formula	symmetry	functional	formation energy [eV atom⁻¹]
sodium scandium hydride NaScH₄	Cmcm	r2SCAN meta-GGA	-0.25
Zr₃HfCN₃	Pmm2	MS1	-1.60